AlH(N(CH₃)₃)* on mixed Al/Ni-terminated NiAl(110) / rev-vdW-DF2 / shortest bond from adsorbate Al to surface Ni: 2.41 Å / shortest bond from adsorbate Al to surface Al: 2.84 Å / Al-N bond length within the adsorbate: 2.11 Å / longest C-N bond length within the adsorbate: 1.49 Å / Al-H bond length within the adsorbate: 1.62 Å
Al(CH₃)(ads) on Ni(111) / rev-vdW-DF2 / shortest bond from adsorbate Al to surface Ni: 2.37 Å / Al-C bond length within the adsorbate: 1.95 Å / C-H bond length within the adsorbate: 1.10 Å
AlMe2Cl adsorbed on bare NiSi(010), in the setting Pnma, whose b is the shortest axis, coverage 0.89 per nm², intact / vdW-DF2 (remark: the thin slab distorts; the surface is metastable, as it has a lower form; at best metastable, as a reacted form is lower in r2SCAN+rVV10) / shortest bond from adsorbate Al to surface Ni: 2.54 Å